DFT results

Ti6ON5 in C2/m was studied in r²SCAN+rVV10, where its bulk modulus B0 equals 283 GPa.

Within DFT-r2SCAN, cubic MoCr2 in Fd-3m is found to have a calculated density of 8.57 g/cm3, a signed distance to the hull of all other phases (positive above) of 305 meV per atom, an E_coh per atom of 3.90 eV atom⁻¹ and a density of states at the Fermi energy of 1.38 per eV per atom.

Within band alignment (HSE06, as a correction to r²SCAN+U+rVV10), the (121) surface plane of perovskite thulium chromite is found to have a minimum band offset relative to GaAs (HSE06) of 1.40 eV.

Within DFT-r2SCAN, triclinic ordered Ag2Te0.5Se2.5 in P1 is found to have an ε∞ (r2SCAN) of 10.17.

Within DFT-r2SCAN, the (210) surface of FeB-type YNi in Pnma (no spin) is found to have a work function of 3.34 eV.

Ca2BiScO6 in P21/c was studied in DFT-HSE06, where its formation energy equals -2.49 eV atom⁻¹.

A neutral gallium vacancy in orthorhombic SrAu2Ga in Pnma (Ga-rich) was studied in DFT-r2SCAN, where its defect formation energy equals 1.28 eV.

The (103) surface of ScZr2N3 in Immm was studied in DFT-r2SCAN, where its non-dissociative NH3 adsorption energy with the r2SCAN functional equals -0.73 eV.